DFT results

| Compound | Symmetry | Case | Functional | Remark | Result |
|---|---|---|---|---|---|
| Cs2Zr9Ru12Al5Sb2 | P-4m2 | - | r2SCAN | - | density 6.78 g/cc; formation energy ΔEcp relative to the most competing phases 38 meV per atom; cohesive energy per atom 5.75 eV/atom; total DOS at the Fermi energy 0.23 per eV per atom |
| tetragonal In36Au17Pd | P4/mmm | - | r2SCAN | - | volume 23 Å³ per atom |
| TlAg3Al4O12 | Im-3 | - | r2SCAN | - | net magnetic moment μ 0.0 μB/atom |
| rhombohedral NiLaF6 | R-3 | - | a learned potential, on a structure that the potential relaxed and DFT didn't | - | mean atomic volume of the structure optimised with a machine-learned potential and not with DFT 11.37 Å³ per atom; formation energy from a machine-learning potential on its own relaxed structure without DFT relaxation -3.079 eV/atom; MLIP energy above competing phases (MLIP-relaxed structure, no DFT relaxation) 49 meV per atom |
| tetragonal Ga2IrTi2 | I4/mmm | - | r2SCAN | - | density 9.16 g/cc; formation energy ΔEcp relative to the most competing phases 227 meV per atom; cohesive energy per atom 4.94 eV/atom; total DOS at the Fermi energy 0.69 per eV per atom |
| monoclinic Hg10GeTcSe4S8 | Pc | (010)-oriented surface | r2SCAN+rVV10 | perhaps lowered by a distortion | E_surf 0.3 J m⁻² |
| Ca4Sb2Se3Cl2 | R-3m | - | HSE06 | - | calculated electronic band gap 1.9 eV |
| cubic Pd20Mg3Si6 | F-43m | - | r2SCAN | - | calculated electronic band gap 0.0 eV |
| monoclinic CuLi13K2Si4O16 | C2/m | - | HSE06 | - | calculated electronic band gap 4.6 eV |
| hexagonal Rh3SbTe2 | P63/mmc | (0001)-oriented surface | r2SCAN+rVV10 | - | work function Φ 4.6 eV |
| rhombohedral Zn3Mg17Pr3Ca3Li3 | R3m | - | r2SCAN | - | ΔHf -0.1 eV/atom |
| BaReO4 | Cmcm | - | r2SCAN | - | volume 14 Å³ per atom |
| cubic IrAsTe | P213 | - | r2SCAN+rVV10 | - | volume 20 Å³ per atom |
| NbO2(NO3) | C2/c | - | rev-vdW-DF2 | - | net magnetic moment μ 0.0 μB/atom |
| tetragonal MgCuAgSiTe4 | I-4 | carriers: holes | HSE06 with spin-orbit coupling where it matters, at 300 K | - | m*_DOS,h (HSE06) 0.44 m₀ |
| monoclinic CuLi5O4 | C2/m | - | r2SCAN | - | self-trapped hole (STH) binding energy 0.23 eV; depth of the in-gap state of the self-trapped hole 0.85 eV |